Cs2IBr in #123 / DFT-PBE / electron effective mass: 0.31 m₀
WMoTe4 in Cc / DFT-PBE (remark: doubtful) / electron effective mass: 0.50 m₀